DFT results

| Crystal | Space group | Method | Result |
|---|---|---|---|
| Cs2Te2 | #71 | r2SCAN+rVV10 | cooling rate of a hot electron by polar phonons 0.571 eV/ps; time between a hot electron's emissions of polar phonons 6.9 fs; mass of a hot electron 0.394 mₑ; difference 1/ε∞ − 1/ε0 behind the cooling 0.0949 |
| K2NaInSb2 | #64 | r2SCAN+rVV10 | cooling rate of a hot electron by polar phonons 0.443 eV/ps; time between a hot electron's emissions of polar phonons 20.7 fs; mass of a hot electron 0.400 mₑ; difference 1/ε∞ − 1/ε0 behind the cooling 0.0472 |
| ordered Hg0.5Zn0.5Se | #115 | r2SCAN+rVV10 | cooling rate of a hot electron by polar phonons 0.243 eV/ps; mass of a hot electron 0.067 mₑ; cooling rate of a hot hole by polar phonons 0.734 eV/ps; mass of a hot hole 0.490 mₑ; difference 1/ε∞ − 1/ε0 behind the cooling 0.0512 |
| Na2ZnSnSe4 | #5 | r2SCAN+rVV10 | cooling rate of a hot electron by polar phonons 1.246 eV/ps; time between a hot electron's emissions of polar phonons 12.7 fs; mass of a hot electron 0.327 mₑ; cooling rate of a hot hole by polar phonons 2.345 eV/ps; time between a hot hole's emissions of polar phonons 6.8 fs; mass of a hot hole 0.897 mₑ |
| SbAsSe3 | R3m | r2SCAN meta-GGA | cooling rate of a hot electron by polar phonons 0.522 eV/ps; time between a hot electron's emissions of polar phonons 17.5 fs; mass of a hot electron 0.362 mₑ; difference 1/ε∞ − 1/ε0 behind the cooling 0.0468 |
| KGeAs | #156 | r2SCAN+rVV10 | cooling rate of a hot electron by polar phonons 0.154 eV/ps; time between a hot electron's emissions of polar phonons 71.6 fs; mass of a hot electron 0.128 mₑ; cooling rate of a hot hole by polar phonons 0.298 eV/ps; time between a hot hole's emissions of polar phonons 37.0 fs; mass of a hot hole 0.452 mₑ |